Simulation summary

intermetallic Ru2InSn (P4/mmm, no. 123) was studied in LDA, where its formation energy equals -0.1 eV/atom.
Within PBEsol, CdV2O6 (cadmium metavanadate) (Amm2, no. 38) is found to have a formation energy of -2.0 eV/atom.
Within HSE06, InAl3Bi4 (Cm) is found to have a formation energy of 0.0 eV/atom.
intermetallic VIr (Cmcm, no. 63) was studied in PBEsol, where its formation energy equals -0.5 eV/atom.
BaZn3Ga (I4mm) was studied in HSE06 (remark: doubtful: it includes the strain energy of another functional's geometry), where its formation energy equals -0.3 eV/atom.
NaLiAgAs (F-43m) was studied in LDA, where its formation energy equals -0.4 eV/atom.
BaAu2TiTe4 (I222) was studied in r2SCAN+SOC, where its formation energy equals -0.8 eV/atom.
intermetallic MgIn2 (R32, no. 155) was studied in HSE06 (remark: doubtful: it includes the strain energy of another functional's geometry), where its formation energy equals 0.0 eV/atom.
Within rSCAN, ordered In0.5Al0.25Ga0.25Te0.5Se0.5 (P1, no. 1) (remark: doubtful: it includes the strain energy of another functional's geometry) is found to have a formation energy of -0.5 eV/atom.
Nb3WMo4 (P4/mmm) was studied in MACE-MPA-0 (machine-learned potential), where its formation energy equals -0.1 eV/atom.
Within PBEsol, gold magnesium gallium oxide (AuMg2GaO4) (I-42m, no. 121) is found to have a formation energy of -1.8 eV/atom.
Within mBEEF, intermetallic Au5In (C2/m, no. 12) (remark: doubtful: it includes the strain energy of another functional's geometry) is found to have a formation energy of -0.1 eV/atom.
tungsten chromium boride (WCrB2) (Amm2, no. 38) was studied in PET-OMat-S (machine-learned potential), where its formation energy equals -0.4 eV/atom.
intermetallic Mg2Ir3Zn3 (Amm2, no. 38) was studied in PBEsol, where its formation energy equals -0.2 eV/atom.
ordered Sr2PBr0.5I0.5 (R-3m, no. 166) was studied in PBEsol, where its formation energy equals -1.6 eV/atom.
intermetallic Ta2W3Mn (R-3m, no. 166) was studied in r2SCAN+rVV10, where its formation energy equals 0.0 eV/atom.
Within HSE06, Sc4La (I4/m) (remark: doubtful: it includes the strain energy of another functional's geometry) is found to have a formation energy of 0.1 eV/atom.
calcium zinc silicide (CaZn4Si3) (P4/mmm, no. 123) was studied in AM05 (remark: doubtful: it includes the strain energy of another functional's geometry), where its formation energy equals -0.2 eV/atom.
intermetallic WRh5 (P-62m, no. 189) was studied in HSE06, where its formation energy equals -0.2 eV/atom.
intermetallic MgPt2In (P4/mmm, no. 123) was studied in HSE06, where its formation energy equals -0.8 eV/atom.
Within SCAN, ordered NaBr0.25Cl0.75 (Pm-3m, no. 221) (remark: doubtful: it includes the strain energy of another functional's geometry) is found to have a formation energy of -2.0 eV/atom.
Within PET-MAD-S 1.6 (machine-learned potential), In2BAlSb4 (Pm, no. 6) is found to have a formation energy of 0.1 eV/atom.
Within r2SCAN+rVV10, indium gallium aluminum antimonide (In2Ga4AlSb7) (Imm2, no. 44) is found to have a formation energy of -0.2 eV/atom.
scheelite-type CaMoO4 (I41/a) was studied in HSE06, where its formation energy equals -2.6 eV/atom. Measurements on it find a formation enthalpy of -372.3 kcal/mol (298 K).